Relaxed structures from a DFT study of these cases:
- O on N's site with added H near the interface of Al2SiO5 on GaN(0001)
- O on N's site near the interface of Al2SiO5 on GaN(0001)

They can include metastable forms and reference structures, such as a clean host or a free molecule. Learned potentials proposed many of the starting structures, and made any amorphous part.

A periodic cell (Al30Ga75H5N74O77Si15, charge +1, net moment 1 μB), relaxed in r2SCAN:
276
Lattice="11.4785 0 0 -0.4415 11.47 0 0.5053 -0.5656 23.5528" pbc="T T T"
N 3.59 0.924 0.03
N 7.242 8.605 0.038
N 0.996 10.136 0.039
N 0.471 1.667 0.059
N 2.699 3.962 0.083
N 8.077 5.553 0.077
N 10.284 7.846 0.059
N 9.382 10.872 0.074
Ga 8.46 0.727 0.493
Ga 5.387 1.495 0.493
Ga 7.572 3.734 0.546
Ga 3.641 7.531 0.521
Ga 5.856 9.835 0.548
Ga 10.687 3.007 0.641
Ga 4.51 4.515 0.576
Ga 1.418 5.292 0.62
Ga 9.879 6.004 0.602
Ga 6.699 6.827 0.617
Ga 0.586 8.329 0.645
Ga 2.821 10.554 0.575
Ga 2.246 2.193 0.684
Ga 8.94 9.08 0.715
Ga -0.332 11.382 0.705
N 8.473 0.689 2.48
N 5.398 1.444 2.483
N 7.599 3.741 2.518
N 3.62 7.556 2.528
N 5.859 9.882 2.521
N 2.296 2.189 2.617
N 10.691 2.98 2.592
N 4.512 4.497 2.554
N 1.429 5.289 2.576
N 9.828 6.038 2.567
N 6.726 6.81 2.581
N 0.564 8.329 2.584
N 8.952 9.1 2.637
N 2.761 10.616 2.554
N -0.348 11.383 2.627
Ga 4.094 9.333 3.135
Ga 6.72 0.188 3.161
Ga 3.648 0.925 3.182
Ga 0.528 1.703 3.241
Ga 8.912 2.469 3.167
Ga 5.836 3.229 3.157
Ga 2.753 3.996 3.188
Ga 11.144 4.767 3.207
Ga 8.049 5.525 3.175
Ga 4.951 6.285 3.162
Ga 1.887 7.055 3.214
Ga 10.276 7.813 3.223
Ga 7.163 8.591 3.196
Ga 0.996 10.115 3.199
Ga 9.35 10.898 3.216
N 6.726 0.186 5.132
N 8.925 2.466 5.13
N 5.833 3.227 5.125
N 8.05 5.525 5.14
N 4.95 6.288 5.132
N 4.108 9.348 5.116
N 3.63 0.916 5.172
N 0.538 1.7 5.195
N 2.747 3.98 5.155
N 11.144 4.759 5.159
N 1.869 7.044 5.163
N 10.274 7.83 5.179
N 7.166 8.592 5.157
N 0.965 10.137 5.163
N 9.364 10.893 5.17
Ga 2.755 10.59 5.706
Ga 11.562 -0.075 5.819
Ga 8.487 0.696 5.788
Ga 5.399 1.454 5.772
Ga 2.307 2.208 5.806
Ga 10.685 2.982 5.783
Ga 7.6 3.738 5.761
Ga 4.512 4.507 5.767
Ga 1.431 5.261 5.788
Ga 9.819 6.035 5.771
Ga 6.712 6.798 5.762
Ga 3.645 7.559 5.78
Ga 0.561 8.336 5.812
Ga 8.932 9.1 5.788
Ga 5.852 9.871 5.774
H 2.352 8.916 6.646
N 8.5 0.689 7.743
N 5.381 1.455 7.727
N 10.698 2.978 7.738
N 7.602 3.733 7.719
N 4.502 4.508 7.726
N 1.436 5.275 7.741
N 9.834 6.039 7.719
N 6.706 6.799 7.719
N 8.929 9.1 7.748
N 5.814 9.878 7.738
N 11.58 -0.092 7.793
N 2.304 2.198 7.783
N 3.652 7.558 7.755
N 0.568 8.364 7.796
O 2.754 10.661 7.845
Ga 8.054 5.534 8.31
Ga 6.725 0.202 8.352
Ga 3.661 1.006 8.449
Ga 0.517 1.706 8.405
Ga 8.938 2.478 8.379
Ga 5.83 3.255 8.367
Ga 2.752 4.014 8.4
Ga 11.151 4.76 8.364
Ga 4.961 6.263 8.413
Ga 1.887 7.044 8.408
Ga 10.256 7.818 8.371
Ga 7.159 8.578 8.363
Ga 9.344 10.871 8.43
Ga 4.131 9.277 8.464
Ga 0.92 10.126 8.519
N 8.073 5.551 10.236
N 6.713 0.229 10.271
N 8.948 2.493 10.339
N 5.812 3.265 10.312
N 11.168 4.757 10.313
N 1.895 7.053 10.333
N 10.303 7.815 10.304
N 7.139 8.572 10.302
N 3.637 0.914 10.388
N 0.501 1.694 10.364
N 2.742 4.007 10.368
N 4.938 6.26 10.369
N 4.067 9.305 10.383
N 9.311 10.858 10.408
N 0.981 10.173 10.49
Ga 2.28 2.213 10.903
Ga 7.598 3.798 10.86
Ga 9.829 6.039 10.864
Ga 6.72 6.78 10.902
Ga 5.853 9.89 10.913
Ga 8.441 0.718 10.973
Ga 5.412 1.469 10.954
Ga 10.695 3.011 10.991
Ga 1.43 5.298 10.98
Ga 0.575 8.313 10.959
Ga 8.907 9.02 11.015
Ga 11.479 -0.054 11.069
Ga 4.502 4.507 11.064
Ga 3.635 7.516 11.13
Ga 2.815 10.592 11.136
H 9.014 8.653 12.491
O 6.006 10.366 12.615
O 7.57 3.835 12.705
O 9.792 5.679 12.706
O 6.838 6.41 12.684
O 8.351 1.088 12.838
O 5.456 1.819 12.803
O 2.234 2.09 12.755
O 0.952 8.194 12.755
O 11.089 0.375 12.912
O 11.102 3.16 12.889
O 4.159 4.162 12.927
O 1.182 5.457 12.875
O 3.564 7.079 12.903
O 3.305 10.412 12.887
Al 7.115 2.265 13.419
Al 0.615 1.782 13.531
Al 11.133 4.835 13.507
Al 8.191 5.434 13.518
Al 3.867 2.237 13.618
Al 2.159 6.646 13.818
Al 9.503 0.181 13.899
O 8.136 10.092 14.015
Si 6.449 10.085 14.104
Si 0.547 8.825 14.19
Al 6.35 7.046 14.294
O 1.329 10.21 14.443
Si 2.872 10.785 14.386
Si 4.283 4.758 14.465
O 10.487 8.89 14.474
O 3.464 0.882 14.637
O 8.125 7.036 14.626
O 5.932 8.654 14.62
O 8.776 4.474 14.875
O 5.568 5.594 14.853
Al 8.833 8.634 14.864
O 7.11 2.413 15.086
O 4.088 3.246 15.147
O 2.956 5.513 15.114
O 1.154 7.544 15.084
O 6.475 -0.271 15.163
O 0.793 1.741 15.201
O 11.201 5.25 15.279
O 9.732 0.764 15.472
O 3.553 10.272 15.847
Si 9.768 4.759 16.043
Al 0.096 6.761 16.445
O 8.622 9.242 16.429
Al 1.067 0.839 16.586
Si 6.677 2.449 16.583
Al 5.615 -0.365 16.657
O 5.31 1.531 16.848
Al 3.633 2.413 16.774
O 10.11 3.376 16.875
O 0.759 10.591 16.879
Al 9.497 1.374 17.021
O 1.776 3.522 16.994
Al 2.782 5.058 16.989
O 9.693 6.121 16.962
O 6.618 3.904 17.224
O 2.695 0.988 17.306
O 1.462 6.194 17.429
O 11.152 8.163 17.399
Al 2.656 10.645 17.396
O 7.778 1.613 17.527
Al 0.239 3.253 17.729
O 3.891 6.623 17.698
O 6.707 6.798 17.731
O 4.018 3.902 17.758
Si 8.142 9.712 17.842
O 6.528 10.139 17.76
O 11.312 1.4 17.894
Si 0.387 9.435 17.975
O 9.365 -0.27 18.239
Al 8.428 6.745 18.233
O 2.022 9.068 18.198
O 4.209 10.816 18.218
Si 5.32 6.912 18.527
Al 2.413 7.341 18.454
Al 5.574 4.095 18.6
O 8.437 8.455 18.835
O 11.317 4.111 19.19
Al 5.44 10.076 19.222
O 11.24 10.2 19.217
Al 10.748 0.154 19.261
O 8.817 5.314 19.274
O 4.961 8.314 19.29
Al 7.54 1.726 19.384
O 9.162 2.545 19.45
O 6.203 2.82 19.639
O 5.389 5.596 19.554
Si 9.749 4.094 19.671
O 7.091 0.078 19.959
O 2.07 6.968 20.056
O 10.68 0.902 20.912
O 5.352 10.03 21.088
O 1.747 -0.37 21.301
O 7.662 1.963 21.346
O 1.417 2.565 21.3
O 10.106 3.817 21.301
O 2.332 4.723 21.302
O 9.391 7.299 21.293
O 6.359 7.496 21.344
O 8.046 9.862 21.346
O 4.612 2.602 21.417
O 2.934 9.047 21.364
Al 9.433 2.141 21.54
Si 6.241 2.929 21.509
Al 0.458 4.229 21.549
O 6.701 4.472 21.502
Al 5.676 5.872 21.499
O 0.284 6.022 21.468
Si 2.424 6.35 21.493
O 4.056 6.678 21.507
Al 4.614 8.435 21.513
O 0.235 8.647 21.45
Si 6.758 10.808 21.477
Al 7.936 8.141 21.684
Al 0.832 0.991 21.755
Al 3.051 3.201 21.786
Si 1.522 9.592 21.811
Si 10.876 7.314 21.852
H 4.047 0.364 22.562
H 8.544 4.998 22.61
H 9.887 10.23 22.607
N 7.181 -0.341 23.256
N 9.467 1.933 23.436
N 6.317 2.69 23.422
N 2.317 6.519 23.369
N 11.694 4.168 23.505
N 5.48 5.713 23.529
N 4.635 8.736 23.494

A periodic cell (Al30Ga75H5N74O77Si15, charge +1, net moment 1 μB), relaxed in r2SCAN:
276
Lattice="11.4785 0 0 -0.4415 11.47 0 0.5053 -0.5656 23.5528" pbc="T T T"
N 3.591 0.907 0.03
N 7.237 8.594 0.033
N 0.997 10.12 0.038
N 0.472 1.649 0.06
N 2.699 3.945 0.07
N 8.07 5.537 0.064
N 10.282 7.831 0.053
N 9.387 10.862 0.073
Ga 8.462 0.709 0.5
Ga 5.387 1.482 0.49
Ga 7.569 3.719 0.544
Ga 3.642 7.519 0.513
Ga 10.69 2.991 0.64
Ga 4.508 4.502 0.565
Ga 1.412 5.271 0.599
Ga 9.876 5.98 0.576
Ga 6.698 6.814 0.61
Ga 0.585 8.314 0.641
Ga 5.851 9.82 0.552
Ga 2.82 10.537 0.582
Ga 2.247 2.178 0.677
Ga 8.936 9.071 0.702
Ga -0.326 11.364 0.713
N 8.477 0.668 2.486
N 5.4 1.428 2.478
N 7.598 3.719 2.512
N 4.512 4.481 2.542
N 9.823 6.006 2.538
N 3.629 7.544 2.514
N 5.848 9.866 2.527
N 2.295 2.17 2.608
N 10.694 2.956 2.591
N 1.426 5.26 2.553
N 6.727 6.795 2.572
N 0.562 8.307 2.583
N 8.942 9.091 2.621
N 2.758 10.598 2.561
N -0.339 11.357 2.638
Ga 6.721 0.17 3.163
Ga 3.65 0.911 3.177
Ga 0.532 1.681 3.246
Ga 8.913 2.45 3.166
Ga 5.835 3.214 3.151
Ga 2.754 3.975 3.175
Ga 11.143 4.747 3.195
Ga 8.045 5.505 3.162
Ga 4.952 6.269 3.154
Ga 1.9 7.02 3.177
Ga 10.252 7.784 3.176
Ga 7.158 8.577 3.191
Ga 4.086 9.316 3.153
Ga 1.002 10.09 3.222
Ga 9.357 10.879 3.222
N 6.729 0.166 5.135
N 8.926 2.444 5.129
N 5.834 3.214 5.115
N 2.753 3.957 5.141
N 11.145 4.738 5.147
N 8.038 5.501 5.125
N 4.95 6.273 5.123
N 1.899 7 5.114
N 10.226 7.789 5.115
N 4.076 9.33 5.145
N 3.637 0.913 5.159
N 0.545 1.667 5.203
N 7.156 8.582 5.153
N 0.992 10.07 5.213
N 9.383 10.873 5.179
Ga 0.534 8.23 5.669
Ga 2.765 10.602 5.728
Ga 11.587 -0.114 5.849
Ga 8.495 0.673 5.794
Ga 5.407 1.444 5.764
Ga 2.313 2.192 5.804
Ga 10.687 2.959 5.777
Ga 7.599 3.718 5.755
Ga 4.513 4.494 5.758
Ga 1.438 5.23 5.773
Ga 9.804 6.005 5.755
Ga 6.711 6.784 5.752
Ga 3.64 7.54 5.769
Ga 8.929 9.081 5.777
Ga 5.837 9.853 5.781
N 0.472 7.94 7.568
N 8.51 0.674 7.75
N 5.414 1.474 7.719
N 10.682 2.982 7.732
N 7.598 3.718 7.714
N 4.504 4.509 7.72
N 1.445 5.187 7.727
N 9.787 5.99 7.702
N 6.698 6.796 7.71
N 3.622 7.569 7.729
N 8.938 9.095 7.741
N 5.813 9.868 7.744
N 11.578 -0.05 7.831
N 2.314 2.174 7.788
O 2.867 10.709 7.761
H 0.815 8.87 7.884
Ga 6.732 0.194 8.348
Ga 8.028 5.514 8.307
Ga 3.712 1.028 8.443
Ga 0.505 1.754 8.419
Ga 8.931 2.468 8.382
Ga 5.837 3.265 8.366
Ga 2.768 3.979 8.403
Ga 11.139 4.756 8.352
Ga 4.947 6.277 8.394
Ga 1.911 6.937 8.383
Ga 10.203 7.759 8.35
Ga 7.158 8.576 8.354
Ga 4.104 9.285 8.457
Ga 9.356 10.863 8.455
Ga 1.035 10.437 8.758
N 8.072 5.565 10.234
N 6.707 0.241 10.267
N 8.944 2.502 10.345
N 5.813 3.284 10.313
N 11.163 4.777 10.306
N 1.887 7.069 10.307
N 10.315 7.843 10.281
N 7.144 8.579 10.292
N 3.641 0.927 10.392
N 0.491 1.723 10.382
N 2.741 4.016 10.372
N 4.933 6.274 10.353
N 4.057 9.326 10.389
N 9.31 10.874 10.436
N 0.986 10.279 10.704
Ga 2.276 2.225 10.918
Ga 7.599 3.814 10.864
Ga 9.83 6.064 10.858
Ga 6.715 6.791 10.895
Ga 0.587 8.355 10.946
Ga 5.856 9.895 10.899
Ga 8.428 0.729 10.988
Ga 5.417 1.489 10.954
Ga 10.686 3.04 11
Ga 1.424 5.313 10.977
Ga 8.907 9.029 11.018
Ga 4.5 4.524 11.063
Ga 3.631 7.529 11.114
Ga 11.44 0.003 11.162
Ga 2.858 10.623 11.224
H 9.005 8.64 12.49
O 6.062 10.369 12.595
O 7.564 3.857 12.709
O 9.79 5.708 12.7
O 6.838 6.431 12.68
O 5.447 1.831 12.806
O 2.227 2.102 12.771
O 0.956 8.18 12.75
O 8.335 1.112 12.85
O 11.097 3.192 12.899
O 4.161 4.177 12.927
O 1.183 5.466 12.871
O 3.564 7.086 12.884
O 3.398 10.423 12.95
O 11.057 0.429 12.974
Al 7.102 2.291 13.422
Al 11.128 4.866 13.509
Al 8.192 5.456 13.518
Al 0.607 1.825 13.562
Al 3.862 2.252 13.629
Al 2.16 6.662 13.805
Al 9.475 0.223 13.937
O 8.142 10.115 14.038
Si 6.452 10.099 14.102
Si 0.558 8.834 14.18
Al 6.35 7.066 14.29
O 1.347 10.219 14.422
Si 2.889 10.803 14.419
Si 4.285 4.777 14.463
O 10.499 8.901 14.467
O 8.125 7.057 14.625
O 5.925 8.672 14.616
O 3.45 0.905 14.662
O 5.572 5.612 14.849
O 8.794 4.492 14.869
Al 8.845 8.653 14.868
O 7.103 2.436 15.088
O 2.959 5.533 15.11
O 1.168 7.562 15.082
O 6.46 -0.257 15.156
O 0.793 1.777 15.23
O 4.088 3.266 15.15
O 11.208 5.276 15.281
O 9.72 0.801 15.506
O 3.556 10.292 15.878
Si 9.776 4.78 16.047
Al 0.109 6.781 16.44
O 8.642 9.257 16.438
Al 1.067 0.854 16.602
Si 6.672 2.46 16.585
Al 5.623 -0.351 16.667
O 5.303 1.545 16.846
Al 3.628 2.429 16.778
O 10.121 3.407 16.892
O 0.77 10.603 16.875
O 1.785 3.544 17.004
Al 2.793 5.078 16.99
O 9.695 6.142 16.962
Al 9.495 1.407 17.057
O 6.626 3.915 17.229
O 2.692 1.007 17.331
O 1.468 6.211 17.429
O 11.161 8.179 17.395
Al 2.663 10.669 17.425
O 7.761 1.609 17.526
Al 0.252 3.269 17.742
O 3.894 6.633 17.698
O 6.712 6.807 17.732
O 4.026 3.916 17.759
Si 8.148 9.722 17.847
O 6.532 10.145 17.759
O 11.317 1.415 17.909
Si 0.393 9.45 17.972
Al 8.431 6.752 18.236
O 2.027 9.085 18.21
O 4.22 10.839 18.237
O 9.361 -0.257 18.256
Si 5.325 6.918 18.527
Al 2.417 7.355 18.459
Al 5.58 4.098 18.603
O 8.438 8.461 18.839
O 11.328 4.104 19.222
Al 5.448 10.081 19.228
O 11.243 10.213 19.213
Al 10.749 0.164 19.268
O 8.822 5.309 19.266
O 4.962 8.32 19.288
Al 7.542 1.719 19.383
O 9.17 2.535 19.41
O 6.206 2.816 19.636
O 5.394 5.601 19.552
Si 9.743 4.082 19.668
O 7.093 0.073 19.967
O 2.067 6.963 20.055
O 10.678 0.899 20.921
O 5.355 10.024 21.094
O 1.746 -0.382 21.301
O 7.673 1.967 21.335
O 1.421 2.548 21.287
O 10.087 3.801 21.297
O 2.333 4.711 21.287
O 9.389 7.291 21.288
O 6.357 7.49 21.338
O 8.05 9.854 21.347
O 4.614 2.591 21.407
O 0.235 8.636 21.446
O 2.935 9.041 21.359
Si 6.242 2.922 21.502
Al 0.454 4.213 21.512
O 6.699 4.466 21.495
Al 5.675 5.866 21.495
O 0.278 6.008 21.458
Si 2.425 6.338 21.487
O 4.055 6.67 21.501
Al 4.613 8.429 21.511
Si 6.762 10.797 21.483
Al 9.436 2.127 21.561
Al 7.934 8.133 21.68
Al 0.835 0.979 21.757
Al 3.052 3.187 21.773
Si 10.875 7.302 21.845
Si 1.522 9.58 21.809
H 4.048 0.339 22.561
H 8.525 4.976 22.597
H 9.897 10.227 22.606
N 7.184 -0.352 23.259
N 9.466 1.917 23.446
N 6.316 2.676 23.412
N 2.315 6.503 23.362
N 11.691 4.145 23.481
N 5.479 5.701 23.52
N 4.633 8.726 23.49

A periodic cell (Al30Ga75H5N74O77Si15, charge +1, net moment 1 μB), relaxed in r2SCAN:
276
Lattice="11.4785 0 0 -0.4415 11.47 0 0.5053 -0.5656 23.5528" pbc="T T T"
N 3.592 0.929 0.012
N 0.467 1.67 0.043
N 10.282 7.844 0.048
N 7.248 8.602 0.025
N 0.994 10.135 0.028
N 2.7 3.971 0.068
N 8.079 5.553 0.075
N 9.378 10.871 0.064
Ga 8.463 0.726 0.494
Ga 5.396 1.499 0.467
Ga 7.574 3.736 0.546
Ga 3.64 7.523 0.503
Ga 5.865 9.834 0.529
Ga 10.688 3.008 0.639
Ga 4.511 4.516 0.569
Ga 1.417 5.294 0.617
Ga 9.881 6.003 0.598
Ga 6.702 6.828 0.613
Ga 0.585 8.323 0.626
Ga 2.823 10.554 0.552
Ga 2.239 2.202 0.656
Ga 8.942 9.079 0.71
Ga -0.337 11.385 0.685
N 5.419 1.45 2.447
N 8.476 0.688 2.482
N 7.603 3.742 2.517
N 4.513 4.492 2.548
N 3.616 7.538 2.502
N 5.873 9.883 2.497
N 2.764 10.617 2.534
N 2.284 2.204 2.582
N 10.693 2.98 2.591
N 1.429 5.293 2.577
N 9.83 6.037 2.564
N 6.726 6.811 2.578
N 0.562 8.315 2.561
N 8.956 9.098 2.634
N -0.355 11.388 2.605
Ga 3.658 0.957 3.103
Ga 4.111 9.312 3.078
Ga 0.978 10.105 3.149
Ga 6.72 0.185 3.152
Ga 0.531 1.7 3.232
Ga 8.915 2.468 3.167
Ga 5.841 3.229 3.153
Ga 2.751 3.998 3.183
Ga 11.146 4.766 3.207
Ga 8.051 5.526 3.173
Ga 4.951 6.282 3.159
Ga 1.888 7.059 3.217
Ga 10.279 7.81 3.222
Ga 7.166 8.592 3.194
Ga 9.353 10.897 3.216
N 4.119 9.308 5.041
N 6.72 0.177 5.13
N 3.65 0.982 5.059
N 8.931 2.46 5.132
N 5.84 3.226 5.123
N 8.053 5.524 5.14
N 4.949 6.285 5.131
N 0.955 10.108 5.1
N 0.548 1.688 5.192
N 2.744 3.987 5.154
N 11.15 4.755 5.161
N 1.875 7.066 5.177
N 10.279 7.827 5.18
N 7.166 8.594 5.158
N 9.373 10.891 5.172
Ga 2.777 10.62 5.455
Ga 11.587 -0.097 5.815
Ga 8.486 0.688 5.785
Ga 5.391 1.451 5.759
Ga 2.32 2.202 5.791
Ga 10.694 2.972 5.782
Ga 7.604 3.735 5.758
Ga 4.514 4.504 5.761
Ga 1.435 5.272 5.789
Ga 9.823 6.033 5.77
Ga 6.713 6.797 5.759
Ga 3.65 7.571 5.776
Ga 0.567 8.35 5.813
Ga 8.934 9.097 5.787
Ga 5.829 9.861 5.768
H 2.742 10.587 7.237
N 8.489 0.684 7.743
N 5.364 1.443 7.728
N 10.704 2.967 7.741
N 7.602 3.726 7.718
N 4.5 4.5 7.724
N 1.437 5.279 7.746
N 9.835 6.032 7.719
N 6.702 6.796 7.719
N 3.642 7.572 7.745
N 5.805 9.865 7.745
N 11.582 -0.106 7.804
N 2.312 2.183 7.785
N 0.582 8.374 7.79
N 8.936 9.094 7.752
Ga 8.053 5.529 8.307
O 2.733 10.602 8.331
Ga 6.714 0.192 8.357
Ga 0.521 1.694 8.415
Ga 8.938 2.471 8.378
Ga 5.832 3.25 8.367
Ga 2.748 4.013 8.4
Ga 11.153 4.753 8.364
Ga 4.95 6.259 8.403
Ga 1.888 7.055 8.412
Ga 10.27 7.809 8.367
Ga 7.169 8.572 8.364
Ga 9.334 10.871 8.432
Ga 3.674 1.062 8.544
Ga 4.189 9.205 8.561
Ga 0.83 10.089 8.632
N 8.071 5.546 10.233
N 6.707 0.222 10.278
N 8.946 2.489 10.339
N 5.813 3.256 10.315
N 11.167 4.751 10.315
N 1.9 7.054 10.346
N 10.311 7.807 10.307
N 7.147 8.568 10.307
N 0.501 1.686 10.379
N 2.738 4.004 10.37
N 4.936 6.25 10.364
N 9.307 10.859 10.414
N 3.64 0.934 10.468
N 4.096 9.272 10.465
N 0.949 10.156 10.585
Ga 2.268 2.224 10.944
Ga 7.598 3.795 10.86
Ga 9.826 6.032 10.861
Ga 6.718 6.773 10.896
Ga 8.437 0.717 10.979
Ga 5.425 1.467 10.992
Ga 10.692 3.007 10.996
Ga 1.428 5.295 10.984
Ga 0.572 8.289 11.012
Ga 8.915 9.015 11.015
Ga 5.873 9.884 10.952
Ga 11.463 -0.053 11.113
Ga 4.502 4.499 11.065
Ga 3.644 7.492 11.168
Ga 2.818 10.58 11.169
H 9.028 8.665 12.495
O 6.021 10.415 12.635
O 7.571 3.842 12.705
O 9.788 5.689 12.706
O 6.833 6.415 12.681
O 8.353 1.098 12.844
O 5.463 1.828 12.832
O 2.215 2.112 12.791
O 0.978 8.15 12.804
O 11.078 0.383 12.942
O 11.084 3.162 12.898
O 4.154 4.157 12.929
O 1.176 5.446 12.88
O 3.572 7.041 12.933
O 3.314 10.394 12.918
Al 7.122 2.278 13.431
Al 11.122 4.837 13.513
Al 8.187 5.443 13.518
Al 0.599 1.795 13.557
Al 3.863 2.243 13.634
Al 2.139 6.649 13.826
Al 9.492 0.189 13.915
O 8.137 10.093 14.03
Si 6.45 10.095 14.121
Si 0.551 8.816 14.224
Al 6.337 7.049 14.29
Si 2.869 10.784 14.406
Si 4.271 4.766 14.465
O 10.487 8.875 14.479
O 1.324 10.209 14.454
O 3.456 0.883 14.646
O 8.114 7.039 14.626
O 5.922 8.66 14.607
O 8.781 4.479 14.87
O 5.559 5.597 14.853
Al 8.831 8.632 14.871
O 7.12 2.417 15.098
O 2.944 5.511 15.123
O 1.158 7.545 15.125
O 6.479 -0.269 15.188
O 0.779 1.749 15.226
O 4.082 3.253 15.155
O 11.201 5.251 15.286
O 9.723 0.768 15.487
O 3.549 10.276 15.866
Si 9.766 4.76 16.045
O 8.62 9.235 16.438
Al 0.091 6.757 16.468
Al 1.058 0.834 16.6
Si 6.67 2.452 16.589
Al 5.609 -0.356 16.674
Al 3.618 2.421 16.784
O 5.299 1.539 16.852
O 10.108 3.379 16.878
O 0.752 10.586 16.889
Al 9.489 1.383 17.034
O 1.781 3.519 17.001
Al 2.781 5.06 16.994
O 9.69 6.122 16.963
O 6.616 3.91 17.225
O 2.687 0.987 17.317
O 1.457 6.186 17.448
O 11.148 8.158 17.423
Al 2.652 10.648 17.414
O 7.766 1.61 17.532
Al 0.24 3.251 17.729
O 3.887 6.628 17.698
O 6.704 6.804 17.731
O 4.016 3.907 17.768
Si 8.137 9.711 17.849
O 6.523 10.136 17.767
O 11.307 1.4 17.904
Si 0.382 9.434 17.989
O 9.358 -0.27 18.244
Al 8.423 6.746 18.237
O 2.018 9.071 18.21
O 4.206 10.826 18.234
Si 5.317 6.915 18.527
Al 2.41 7.343 18.458
Al 5.574 4.098 18.602
O 8.43 8.454 18.843
O 11.316 4.111 19.19
Al 5.438 10.077 19.227
O 11.232 10.202 19.226
Al 10.739 0.156 19.265
O 8.814 5.311 19.271
O 4.954 8.316 19.292
Al 7.541 1.728 19.386
O 9.165 2.543 19.435
O 6.205 2.823 19.637
O 5.388 5.6 19.553
Si 9.747 4.092 19.668
O 7.093 0.081 19.96
O 2.069 6.98 20.061
O 10.676 0.905 20.913
O 5.36 10.028 21.088
O 1.745 -0.37 21.291
O 7.668 1.97 21.341
O 1.421 2.566 21.287
O 10.104 3.814 21.297
O 2.332 4.724 21.283
O 9.393 7.296 21.278
O 6.362 7.497 21.334
O 8.054 9.86 21.335
O 4.617 2.611 21.41
O 0.238 8.643 21.441
O 2.94 9.058 21.359
Al 9.434 2.141 21.547
Si 6.247 2.937 21.504
Al 0.458 4.228 21.537
O 6.712 4.478 21.491
Al 5.682 5.873 21.494
O 0.279 6.017 21.458
Si 2.428 6.348 21.488
O 4.06 6.677 21.502
Al 4.617 8.434 21.503
Si 6.767 10.806 21.471
Al 0.833 0.994 21.742
Al 7.94 8.139 21.671
Al 3.054 3.207 21.771
Si 10.876 7.31 21.84
Si 1.522 9.592 21.8
H 4.05 0.367 22.543
H 8.545 4.997 22.607
H 9.873 10.228 22.598
N 7.189 -0.34 23.243
N 9.466 1.934 23.439
N 6.321 2.697 23.41
N 2.317 6.516 23.354
N 11.696 4.168 23.499
N 5.485 5.711 23.519
N 4.639 8.733 23.485
